Computed values

[the Boltzmann equation for a metal (r2SCAN, scaled by Ziman's formula, with PBEsol's spin-orbit correction)] HfSc2N3 (P-3m1), spin-orbit: if heavy: phonon-limited resistivity at 77 K by Ziman's formula in r2SCAN, with any correction for spin-orbit coupling = 0.77 μΩ cm
[the Boltzmann equation for a metal (r2SCAN, scaled by Ziman's formula, with PBEsol's spin-orbit correction)] ReTaSc2C4 (P63/mmc), spin-orbit: if heavy: phonon-limited resistivity at 77 K by Ziman's formula in r2SCAN, with any correction for spin-orbit coupling = 3.19 μΩ cm
[the Boltzmann equation for a metal (r2SCAN, scaled by Ziman's formula, with PBEsol's spin-orbit correction)] CaZnBi2 (I4/mmm): phonon-limited resistivity at 77 K by Ziman's formula in r2SCAN, with any correction for spin-orbit coupling = 30.68 μΩ cm
[the Boltzmann equation for a metal (r2SCAN, scaled by Ziman's formula, with PBEsol's spin-orbit correction)] Sn3Sc5O (P63/mcm), spin-orbit: if heavy: phonon-limited resistivity at 77 K by Ziman's formula in r2SCAN, with any correction for spin-orbit coupling = 13.68 μΩ cm
[the Boltzmann equation for a metal (r2SCAN, scaled by Ziman's formula, with PBEsol's spin-orbit correction)] Al2CdMgAc (I-4m2), spin-orbit: if heavy: phonon-limited resistivity at 77 K by Ziman's formula in r2SCAN, with any correction for spin-orbit coupling = 2.60 μΩ cm
[the Boltzmann equation for a metal (r2SCAN, scaled by Ziman's formula, with PBEsol's spin-orbit correction)] BeTaB (P63/mmc), spin-orbit: if heavy: phonon-limited resistivity at 77 K by Ziman's formula in r2SCAN, with any correction for spin-orbit coupling = 1.34 μΩ cm
[the Boltzmann equation for a metal (r2SCAN, scaled by Ziman's formula, with PBEsol's spin-orbit correction)] ScTe2 (Immm), spin-orbit: if heavy: phonon-limited resistivity at 77 K by Ziman's formula in r2SCAN, with any correction for spin-orbit coupling = 8.66 μΩ cm
[the Boltzmann equation for a metal (r2SCAN, scaled by Ziman's formula, with PBEsol's spin-orbit correction)] Zn3Au3Cs2 (R-3m), spin-orbit: if heavy: phonon-limited resistivity at 77 K by Ziman's formula in r2SCAN, with any correction for spin-orbit coupling = 8.17 μΩ cm
[the Boltzmann equation for a metal (r2SCAN, scaled by Ziman's formula, with PBEsol's spin-orbit correction)] IrRhP (F-43m), spin-orbit: if heavy: phonon-limited resistivity at 77 K by Ziman's formula in r2SCAN, with any correction for spin-orbit coupling = 0.60 μΩ cm
[the Boltzmann equation for a metal (r2SCAN, scaled by Ziman's formula, with PBEsol's spin-orbit correction)] Ta3MgB8 (P6/mmm), spin-orbit: if heavy: phonon-limited resistivity at 77 K by Ziman's formula in r2SCAN, with any correction for spin-orbit coupling = 2.10 μΩ cm
[the Boltzmann equation for a metal (r2SCAN, scaled by Ziman's formula, with PBEsol's spin-orbit correction)] Hf3LiB8 (P6/mmm), spin-orbit: if heavy: phonon-limited resistivity at 77 K by Ziman's formula in r2SCAN, with any correction for spin-orbit coupling = 1.23 μΩ cm
[the Boltzmann equation for a metal (r2SCAN, scaled by Ziman's formula, with PBEsol's spin-orbit correction)] Ta5N6 (P63/mcm): phonon-limited resistivity at 77 K by Ziman's formula in r2SCAN, with any correction for spin-orbit coupling = 23.32 μΩ cm
[the Boltzmann equation for a metal (r2SCAN, scaled by Ziman's formula, with PBEsol's spin-orbit correction)] ScZrSb2 (P4/mmm), spin-orbit: if heavy: phonon-limited resistivity at 77 K by Ziman's formula in r2SCAN, with any correction for spin-orbit coupling = 6.06 μΩ cm
[the Boltzmann equation for a metal (r2SCAN, scaled by Ziman's formula, with PBEsol's spin-orbit correction)] Zn2Pt3Ba (P6/mmm), spin-orbit: if heavy: phonon-limited resistivity at 77 K by Ziman's formula in r2SCAN, with any correction for spin-orbit coupling = 2.54 μΩ cm
[the Boltzmann equation for a metal (r2SCAN, scaled by Ziman's formula, with PBEsol's spin-orbit correction)] CrB-type AlHf (Cmcm), spin-orbit: if heavy: phonon-limited resistivity at 77 K by Ziman's formula in r2SCAN, with any correction for spin-orbit coupling = 4.59 μΩ cm
[the Boltzmann equation for a metal (r2SCAN, scaled by Ziman's formula, with PBEsol's spin-orbit correction)] Ta2WMo3N2 (P4mm), spin-orbit: if heavy: phonon-limited resistivity at 77 K by Ziman's formula in r2SCAN, with any correction for spin-orbit coupling = 2.04 μΩ cm